Simulation summary

Formula, Symmetry, System, Functional, Remark, Result
GeSi2N4, P21/m, +1% biaxial strain in the (001) plane, SevenNet-0 (machine-learned potential), -, volume per atom 11 Å^3/atom
Cs2CuScCl6, P-3m1, same cell size and shape as Cs2CuAlCl6, PET-OMAD-S (machine-learned potential), without LO-TO splitting, highest Γ-point phonon frequency 306 cm⁻¹
Rb2PdTe2, Immm, ε_biax = -1.5% in the (001) plane, DFT (PBE), -, calculated lowest direct band-gap energy E_dir 1.087 eV
Al2TeS, Fmmm, under 3 GPa, SCAN, -, density of electronic states g(E) within roughly 0.2 eV on either side of the Fermi level 0.114 states/eV per atom
AgIn2, I4/mmm, -, DFT (PBE), -, formation energy per atom 0.0 eV atom⁻¹
Ge3Si, P3m1, +1.5% biaxial strain in the (0001) plane, GFN1-xTB (tight binding), -, calculated bandgap energy 0.0 eV
wurtzite CdS, -, -, CHGNet 0.3.0 (machine-learned potential), -, softest optical mode frequency at q = 0 (negative if unstable) 31.01 cm⁻¹
Cd2Hg2Cl3I5, Pmm2, ε_biax = +2% in the (001) plane, PET-OMAD-S+D3(BJ) (machine-learned potential), doubtful: it relaxed to a cell whose proportions differ from the given one's by over 8%, volume per atom 32 Å^3/atom
HfSnS4, -, 2D sheet, DFT (PBEsol), -, ionization energy 6.5 eV
LuAlO3, Cm, same cell size and shape as InAlO3, r2SCAN+rVV10, -, calculated bandgap energy 4.5 eV
Ga6AlSb7, R3m, uniaxial [0001] strain of +0.8%, DFT (PBE), -, strain-induced change in total energy 0.458 meV atom⁻¹; σ_uniaxial (tensile > 0) 0.687 GPa
Cs5RbF6, P-3m1, -, PBE+D3(BJ), -, volume per atom 27 Å^3/atom
Ag2Cu3NiSn2, Pm, -, DFT (PBE), -, volume per atom 16 Å^3/atom
CdZnTe2, R3m, uniaxial [11-20] strain of -1%, DFT (PBE), -, mean transverse strain ε_trans 0.295 %
Ni7Au, Fm-3m, -, DFT (PBEsol), -, density of electronic states g(E) within roughly 0.2 eV on either side of the Fermi level 1.680 states/eV per atom; spin polarization P close to the Fermi level -80.37 %; largest single-site spin moment (m_max) 0.701 Bohr magnetons
ZrC, P-6m2, -, r2SCAN+rVV10, -, total energy with respect to the NaCl-type structure 765.6 meV atom⁻¹